Simulation summary

Within r²SCAN ΔSCF on r²SCAN+rVV10 geometries, an N atom (bonded to 3 Si) of intact adsorbed trisilylamine on clean β-Si₃N₄(0001) surface (at a coverage of 0.67/nm²) (remark: its lab check passed, but had no case like this; the surface is metastable, as it has a lower form; at best metastable, as a reacted form is lower) is found to have a core-level N 1s binding energy (from the vacuum level of the adsorbate-free surface, calibrated to one measured line) of 404.45 eV, a core-level N 1s binding-energy shift (relative to the substrate's own line) of 1.81 eV, an initial-state part of the N 1s shift (relative to the substrate's own line) of 1.76 eV and a final-state (screening) part of the N 1s shift (relative to the substrate's own line) of 0.05 eV. An N atom (in C4H12N2Ti; bonded to 2 C and Ti; one of 2 alike) of the adsorbed product of the step O-H* + O-Ti(NMe2)3* → (O)2Ti(NMe2)2* + HNMe2 (earlier: Ti(NMe2)4 binds at O-H and loses NMe2 as HNMe2) on amorphous Ta2O5 with 4.7 OH per nm² (coverage 0.79 per nm²) was studied in HSE06 ΔSCF on r²SCAN+rVV10 geometries (remark: its lab check passed, but had no case like this; one small patch, and a learned potential made the glass; the surface is metastable, as it has a lower form; the product may have lower forms), where its core-level N 1s binding energy (from the vacuum level of the adsorbate-free surface, calibrated to one measured line) equals 402.38 eV. An N atom (in C6H18HfN3; bonded to 2 C, and to Ge of the surface) of the adsorbed product of the step Hf(NMe2)3* → Hf(NMe2)2* + NMe2* (earlier: Hf(NMe2)4 dissociates at its bond to NMe2) on bare Ge(100) p(2×2) surface with tilted dimers (at a coverage of 0.78/nm²) was studied in HSE06 ΔSCF on r²SCAN+rVV10 geometries (remark: its lab check passed, but had no case like this; the product may have lower forms), where its core-level N 1s binding energy (from the vacuum level of the adsorbate-free surface, calibrated to one measured line) equals 403.07 eV. Within PBEsol ΔSCF on r²SCAN+rVV10 geometries, a surface N atom (bonded to 3 Ga, and to C of the adsorbate; 0.3 Å below the adsorbate-free surface's top heavy atom) beside intact adsorbed CO2 on bare GaN (101̄0) substrate (at a coverage of 1.01/nm²) (remark: its lab check passed, but had no case like this) is found to have a core-level N 1s binding energy (from the vacuum level of the adsorbate-free surface, calibrated to one measured line) of 402.92 eV and a core-level N 1s binding-energy shift (relative to the substrate's own line) of 0.84 eV. An N atom (bonded to 2 N, and to Hf of the surface) of intact adsorbed benzotriazole on surface-fluorinated (1̄11)-oriented monoclinic HfO₂ (fluorine areal density 18.3 nm⁻²) (at a coverage of 0.76/nm²) was studied in r²SCAN ΔSCF on r²SCAN+rVV10 geometries (remark: its lab check passed, but had no case like this; the surface is metastable, as it has a lower form; a bond of the surface opens), where its core-level N 1s binding energy (from the vacuum level of the adsorbate-free surface, calibrated to one measured line) equals 407.99 eV. An N atom (in C2H8AlN2; bonded to H, N and Al; accepting 2 H bonds from N, donating an H bond to N) of the adsorbed product of the step N-AlEt2* + N2H4 → N-AlEt(NHNH2)* + C2H6 (earlier: AlEt3 monomer binds at N-H and loses Et as C2H6) on AlN (101̄0) face with all top aluminum sites singly occupied by NH₂ and all top nitrogen sites singly occupied by hydrogen (at a coverage of 1.08/nm²) was studied in r²SCAN ΔSCF on r²SCAN+rVV10 geometries (remark: its lab check passed, but had no case like this; the product may have lower forms), where its core-level N 1s binding energy (from the vacuum level of the adsorbate-free surface, calibrated to one measured line) equals 402.24 eV, its core-level N 1s binding-energy shift (relative to the substrate's own line) equals 1.37 eV, its initial-state part of the N 1s shift (relative to the substrate's own line) equals 0.47 eV and its final-state (screening) part of the N 1s shift (relative to the substrate's own line) equals 0.90 eV. An N atom (bonded to H, C and Si, and to Mg of the surface; one of 2 alike) of intact adsorbed SiH2(NHtBu)2 on bare MgO (100) substrate (at a coverage of 0.71/nm²) was studied in HSE06 ΔSCF on r²SCAN+rVV10 geometries (remark: its lab check passed, but had no case like this), where its core-level N 1s binding energy (from the vacuum level of the adsorbate-free surface, calibrated to one measured line) equals 402.64 eV. Within r²SCAN ΔSCF on r²SCAN+rVV10 geometries, an N atom (in C12H33N4Zr; bonded to 2 C and Zr; one of 3 alike) of reacted Zr(NEtMe)4 (turned into C12H33N4Zr (with H from the slab, on O)) on amorphous Al₂O₃ surface at a coverage of 7.2 OH per nm² (at a coverage of 0.45/nm²) (remark: its lab check passed, but had no case like this; one small patch, and a learned potential made the glass; the surface is metastable, as it has a lower form; other products may be lower) is found to have a core-level N 1s binding energy (from the vacuum level of the adsorbate-free surface, calibrated to one measured line) of 402.87 eV. An N atom (bonded to 2 C and Si) of intact adsorbed SiMe2(NMe2)2 on bare In0.5Ga0.5As(110) (coverage 0.69 per nm²) was studied in PBEsol ΔSCF on r²SCAN+rVV10 geometries (remark: its lab check passed, but had no case like this; the alloy is an ordered stand-in), where its core-level N 1s binding energy (from the vacuum level of the adsorbate-free surface, calibrated to one measured line) equals 403.78 eV. Within HSE06 ΔSCF on r²SCAN+rVV10 geometries, an N atom (in C12H31GaN3; bonded to 2 C and Ga; accepting an H bond from O) of reacted Ga(NEt2)3 (turned into C12H31GaN3 (with H from the slab, on O)) on SiO₂(101) (α-cristobalite, single SiOH: 4.9 nm⁻²) (at a coverage of 0.61/nm²) (remark: its lab check passed, but had no case like this; other products may be lower) is found to have a core-level N 1s binding energy (from the vacuum level of the adsorbate-free surface, calibrated to one measured line) of 403.71 eV. Within PBEsol ΔSCF on r²SCAN+rVV10 geometries, an N atom (in C8H20N2Si; bonded to 2 C and Si, and to Ru of the surface) of reacted SiH2(NEt2)2 (split into C8H20N2Si (on O and Ru) and 2 × H (on Ru)) on Ru(0001)-p(2×2)-O (θ = 1/4, hcp sites) (at a coverage of 0.57/nm²) (remark: its lab check passed, but had no case like this; other products may be lower) is found to have a core-level N 1s binding energy (from the Fermi level, calibrated to one measured line) of 398.67 eV. An N atom (in C8H20N2Si; bonded to 2 C and Si, and to Ir of the surface) of reacted SiH2(NEt2)2 (split into C8H20N2Si (on Ir) and 2 × H (on Ir)) on Ir(111) (clean surface) (at a coverage of 0.63/nm²) was studied in RPBE ΔSCF on r²SCAN+rVV10 geometries (remark: its lab check passed, but had no case like this; other products may be lower), where its core-level N 1s binding energy (from the Fermi level, calibrated to one measured line) equals 398.83 eV. A surface N atom (bonded to 5 Ti, and to Al of the adsorbate; level with the adsorbate-free surface's top heavy atom) beside the adsorbed product of the step AlMe2Cl → AlMeCl* + Me* on bare TiN(100) (coverage 0.86 per nm²) was studied in RPBE ΔSCF on r²SCAN+rVV10 geometries (remark: its lab check passed, but had no case like this; the program warned about the relaxation's electronic state; the product may have lower forms), where its core-level N 1s binding energy (from the Fermi level, calibrated to one measured line) equals 397.08 eV and its core-level N 1s binding-energy shift (relative to the substrate's own line) equals -0.14 eV. A surface N atom (bonded to H and Si, and to C of the adsorbate; level with the adsorbate-free surface's top heavy atom) beside reacted CF2 (turned into CHF2 (with H from the slab, on N)) on Si(100)-(2×1), with one NH2 and one H on each dimer, and every NH2 on the same side of the row (coverage 0.85 per nm²) was studied in r²SCAN ΔSCF on r²SCAN+rVV10 geometries (remark: other products may be lower), where its core-level N 1s binding energy (from the vacuum level of the adsorbate-free surface, calibrated to one measured line) equals 403.21 eV. Within HSE06 ΔSCF on r²SCAN+rVV10 geometries, an N atom (bonded to 2 C and Ti; one of 2 alike) of intact adsorbed Ti(NMe2)4 on bare GaAs(110) (coverage 0.74 per nm²) (remark: its lab check passed, but had no case like this) is found to have a core-level N 1s binding energy (from the vacuum level of the adsorbate-free surface, calibrated to one measured line) of 403.35 eV. Within PBEsol ΔSCF on r²SCAN+rVV10 geometries, an N atom (in C2H5N; bonded to 2 C, and to 2 Rh of the surface) of the adsorbed product of the step NMe2* → MeN=CH2* + H* (earlier: NMe2 is adsorbed alone) on Rh(111) (clean surface) (at a coverage of 1.01/nm²) (remark: its lab check passed, but had no case like this; the product may have lower forms) is found to have a core-level N 1s binding energy (from the Fermi level, calibrated to one measured line) of 398.52 eV. An N atom (bonded to 2 C and Hf) of intact adsorbed HfCp(NMe2)3 on clean bixbyite In₂O₃(111) surface (at a coverage of 0.56/nm²) was studied in PBEsol ΔSCF on r²SCAN+rVV10 geometries (remark: its lab check passed, but had no case like this; at best metastable, as a reacted form is lower), where its core-level N 1s binding energy (from the vacuum level of the adsorbate-free surface, calibrated to one measured line) equals 403.00 eV. Within HSE06 ΔSCF on r²SCAN+rVV10 geometries, an N atom (in C4H13N2Si; bonded to 2 C and Si) of the adsorbed product of the step O-H* + SiH(NMe2)3 → O-SiH(NMe2)2* + HNMe2 on hydroxylated monoclinic ZrO2(-111), with 4.5 bridging OH per nm² (coverage 0.75 per nm²) (remark: its lab check passed, but had no case like this; the product may have lower forms) is found to have a core-level N 1s binding energy (from the vacuum level of the adsorbate-free surface, calibrated to one measured line) of 403.61 eV. An N atom (bonded to 6 Ti at 2.07 to 2.12 Å; 3.0 Å from the defect's centre; 2.1 Å into the electrode from the electrode's outer plane against the amorphous HfO2) at an N vacancy (4.2 Å into the electrode from the electrode's outer plane against the amorphous HfO2) in a stack of HfO₂/SiO₂ (both amorphous) between (001)-oriented TiN electrodes with O added at an areal density of 1.7 nm⁻² was studied in r²SCAN ΔSCF (remark: atoms' shifts narrowly missed their lab check; one small model of the interface; the stack has a lower, rebuilt form), where its core-level N 1s binding energy (from the Fermi level, calibrated to one measured line) equals 397.33 eV and its core-level N 1s binding-energy shift (relative to the mean line inside the electrode without the defect) equals 0.15 eV. Within RPBE ΔSCF on r²SCAN+rVV10 geometries, an N atom (bonded to C and N, and to Ta of the surface) of intact adsorbed benzotriazole on bare cubic TaN(100), distorted (coverage 0.65 per nm²) (remark: its lab check passed, but had no case like this; the thin slab distorts; the surface is metastable, as it has a lower form; the slab is probably too thin, so it may be 0.4 eV off) is found to have a core-level N 1s binding energy (from the Fermi level, calibrated to one measured line) of 398.80 eV and a core-level N 1s binding-energy shift (relative to the substrate's own line) of 0.35 eV. Within LAK ΔSCF on r²SCAN geometries, an added N atom (bonded to 1 Al at 1.85 Å and 3 Mo at 1.97 to 2.04 Å; 1.0 Å outside the electrode's outer plane) at N on O's site (1.0 Å outside the electrode's outer plane) in a stack of a-Al₂O₃ between two Mo(110) contacts (6.2 extra O/nm²) (remark: atoms' shifts narrowly missed their lab check; one small model of the interface; the stack has a lower, rebuilt form; includes a wider rearrangement of the stack; atoms move off their sites; the oxide's binding energies are probably too high) is found to have a core-level N 1s binding energy (from the Fermi level, calibrated to one measured line) of 396.15 eV. Within r²SCAN ΔSCF on r²SCAN+rVV10 geometries, an N atom (bonded to 2 C and Si, and to Ti of the surface; one of 2 alike) of intact adsorbed SiH(NMe2)3 on pristine anatase TiO₂(101) (at a coverage of 0.86/nm²) (remark: its lab check passed, but had no case like this; at best metastable, as a reacted form is lower) is found to have a core-level N 1s binding energy (from the vacuum level of the adsorbate-free surface, calibrated to one measured line) of 404.60 eV.